[GGA-PBEsol] CsNiCl3 in P63/mmc, Cu substituting for Ni, 25% Cu: largest atomic spin magnetic moment = 1.451 μ_B
[revPBE+D3(BJ)] PbGeO4 in Cmmm, (010) surface, 10.3 Å film (remark: doubtful: it includes the strain energy of another functional's geometry): E_surf = 1.06 J/m²
[SevenNet-0 (machine-learned potential)] MgZnO2 in R3m, (11-20) surface, 6.5 Å film: E_surf = 1.12 J/m²
[PET-MAD-S 1.6 (machine-learned potential)] NaBi in P4/mmm, (110) surface, 14.4 Å film: E_surf = 0.25 J/m²
[DFT-LDA] Ge₂BiSbTe₅(0 1 0) surface in Cm, 12.3 Å thick layer: IP = 4.87 eV
[GGA-PBEsol] Zn₂NCl(0 1 0) surface in Pna2₁, 3.6 Å thick layer: mean nearest-neighbour (NN) spacing = 1.929 Å, height difference between the highest and lowest nuclei in the film = 2.257 Å, smallest interatomic separation = 1.817 Å
[BLYP] zinc-blende indium mononitride(1 1 0) surface, 3.5 Å thick layer: electron affinity (EA) = 4.01 eV; vs expt.: InN (P63mc): electron affinity 5.8 eV (approximate)
[GGA-PBE] Ba₂SrTi₃O₉ in Cm, Fe at the Ti position (FeTi) (site 3 of 3), 1 out of 6: unit-cell parameter a = 9.905 Å, length of lattice vector b = 5.624 Å, lattice parameter c = 6.970 Å, mean dopant–neighbour distance over the 3 closest atoms = 1.867 Å, lattice volume change on a per-atom basis = -0.531 %
[r²SCAN] SnHfO₄(1 1 0) surface in I4₁md, 9.7 Å thick layer: IP = 8.15 eV
[GGA-PBE] ordered In₀.₈Al₀.₂P₀.₆As₀.₄(112̄0) surface in R3m, 4.2 Å thick layer: electron affinity (EA) = 3.59 eV
[GGA-PBEsol] Ge₂Si₅C in Pm: electronic density of states near the Fermi level (within about 0.4 eV) = 0.132 states/eV per atom
[GGA-PBE] RuIrGe2 in Pmn21: electronic density of states near the Fermi level (within about 0.2 eV) = 0.348 states/eV per atom
[PBE0@PBE] HfPtS₂Se₂ in Pm, isolated sheet, 2L (remark: doubtful): IP = 5.96 eV
[GGA-PBEsol] ordered PdGe₀.₅Si₀.₅ in P2₁: electronic density of states near the Fermi level (within about 0.2 eV) = 0.298 states/eV per atom
[r2SCAN+rVV10] TiPtSi in Pnma, neutral antisite Si on the Ti sublattice (SiTi), 24-atom simulation cell, with respect to the elemental phases (remark: doubtful: it includes the strain energy of another functional's geometry): formation enthalpy = 4.12 eV
[GGA-PBE] ordered Mg₀.₆Zn₀.₄O(1 0 0) surface in C2/m, 8.6 Å thick layer: electron affinity (EA) = 3.78 eV